Calculated properties

The $\mathrm{P_{O}}$ defect in corundum (alumina) (neutral, 1 unpaired electron) was studied in DFT-r2SCAN, where its P-Al bond length (2 nearest Al atoms) equals 2.11 Å, its spring constant along the P–Al axis for each of the 2 nearest Al atoms equals 18.7 eV/Å², its interatomic distance r(P–Al) to the 3rd through 4th closest Al atoms equals 2.23 Å and its P–Al stretching force constant for the 3rd to 4th nearest Al atoms equals 10.1 eV/Å².
cubic aluminum phosphide was studied in DFT-r2SCAN, where its P-Al bond length (4 nearest Al atoms) equals 2.37 Å and its spring constant along the P–Al axis for each of the 4 nearest Al atoms equals 6.3 eV/Å².